Computed values

compound & space group & functional & result \\
\hline
BiSbO3 & Pnnm, No. 58 & r2SCAN+rVV10 shifted to the HSE06 gap & absorption threshold for vertical transitions at α = 1 μm⁻¹ 3.83 eV; calculated absorption onset energy minus bandgap 0.02 eV; absorption threshold for vertical transitions at α = 10 μm⁻¹ 4.02 eV; optical absorption coefficient for vertical transitions at a wavelength of 589 nm 0.00 per μm; ideal solar conversion efficiency of a 0.5 micron thick PV cell without phonon-assisted absorption 0.2 % \\
Ti5Bi & Cmmm & r2SCAN meta-GGA & N(E_F) 0.84 per eV per atom \\
Ni2SnTe & P-6m2, No. 187 & r2SCAN meta-GGA & real part ε_1 of the complex permittivity for 633 nm light 0.99; absorptive part ε_2 of the complex permittivity for 633 nm light 16 \\
Ra2MnTaO6 & I4/mmm, No. 139 & r2SCAN+U & calculated E_gap 1.28 eV \\